First-principles data

## rutile titanium dioxide (P42/mnm), substitutional vanadium impurity at the Ti site, charge 0, spin 1/2, about C2v symmetry, nucleus: Ti with 6 O at 1.90 to 2.01 Å, 2.92 Å from the atom with the most spin, mean of 2 alike
PBEsol on HSE06 geometries results
remark: not checked against measurements; its structure isn't quite that of the measured centre
⁴⁷Ti quadrupolar coupling constant: -16.4 MHz